K6TeCl4 (Cmcm, orthorhombic) | r²SCAN+rVV10 | calculated minimum direct band gap with spin-orbit coupling: 1.84 eV
SrPoO3 (P21/c, monoclinic) | r²SCAN | calculated minimum direct band gap with spin-orbit coupling: 3.47 eV
PbNpBO6 (C2, monoclinic) | r²SCAN | calculated minimum direct band gap with spin-orbit coupling: 0.70 eV
Tl2NbO3F (I4mm) | r²SCAN+rVV10 | calculated minimum direct band gap with spin-orbit coupling: 2.78 eV
Na5TlBr6 (C2/m) | r²SCAN+rVV10 | calculated minimum direct band gap with spin-orbit coupling: 4.00 eV
Tl3MgHg2F9 (P-3m1, trigonal) | r²SCAN | calculated minimum direct band gap with spin-orbit coupling: 3.30 eV
Li3PaTi4O12 (Im-3, cubic) | r²SCAN | calculated minimum direct band gap with spin-orbit coupling: 1.97 eV
beta-Bi5O7I | r²SCAN+rVV10 | calculated minimum direct band gap with spin-orbit coupling: 2.73 eV